formula; symmetry; method; result
delta′-NbN; -; DFT-PBEsol; "electronic DOS in a window of about ±0.2 eV centered on the Fermi energy 0.201 states/eV per atom; average electron speed at the Fermi level 4.761 10⁵ m/s"
tetragonal Ca₂In₃As₃; P4mm; SevenNet-l3i5 (machine-learned potential); wavenumber of the lowest-lying optical phonon at the Brillouin zone centre (negative if imaginary) 23.61 cm^-1